Computed values

| Crystal | System | Functional | Remark | Result |
|---|---|---|---|---|
| α-cristobalite SiO2(101) with 4.9 single silanols per nm² | band of the Hf-O stretch of O bonded to C and Hf (mixed with the O-C stretch of CH3 bonded to O; 2 modes per cell) at the reacting site before the step O-Hf(OMe)3* + H2S → O-Hf(OMe)2(SH)* + MeOH (earlier: Hf(OMe)4 monomer binds at O-H and loses OMe as MeOH), 1.6 nm² cell | DFT (PBEsol) | not checked against measurements; less sure, as it couples to atoms that were held; rough, from few k-points | infrared intensity (per cell, summed over both in-plane directions) 84 km/mol |
| a-InGaZnO₄ terminated by OH at an areal density of 6.9 nm⁻² | band of the bend of OH bonded to Ga and In (the lower in wavenumber of 2 such; one mode per cell) at the reacting site after the step O-H* + HfCl4 → O-HfCl3* + HCl, A_cell = 1.2 nm² | r2SCAN+rVV10 | not checked against measurements; one small patch, and a learned potential made the glass; the product may have lower forms | infrared intensity (per cell, field normal to the surface) 18 km/mol |
| (0001)-oriented β-Si₃N₄ with 6.0 NH₂ and 6.0 NH surface species per nm² | band of the antisymmetric C-H stretch of CH3 bonded to N (one mode per cell) at the reacting site after the step N-Hf(NH2)(NEtMe)2* + NH3 → N-Hf(NH2)2(NEtMe)* + HNEtMe (earlier: Hf(NEtMe)4 binds at N-H and loses NEtMe as HNEtMe, then NH3 replaces the grafted group's NEtMe with NH2, releasing HNEtMe), A_cell = 1.5 nm² | DFT (PBEsol) | not checked against measurements; the product may have lower forms; rough, from few k-points | infrared intensity (per cell, summed over both in-plane directions) 23 km/mol |
| adsorbate-free Si(001)-(2x1) | band of the bend of SiH bonded to three Si (2 modes per cell) at the reacting site after the step SbH3(g) → SbH2* + H* (at the two atoms of one dimer (bare Si and bare Si)), A_cell = 2.4 nm² | rev-vdW-DF2 | not checked against measurements; the product may have lower forms | infrared intensity (per cell, field normal to the surface) 0.5 km/mol |